Within LDA, ZrO₂ in the tetragonal P42/nmc structure with Al replacing 12.5% of the cations, charge-balanced by vacancies on 3.12% of the O sites (clamped to the polar phase's (111) plane at -2% biaxial strain, in its own lowest orientation, one quasi-random Zr28Al4O62 cell) (remark: the same calculation in r2SCAN+rVV10 missed its lab check; the tetragonal cell is distorted, and is tetragonal only on average) is found to have an energy relative to the antipolar Pbca film of -79.6 meV per formula unit.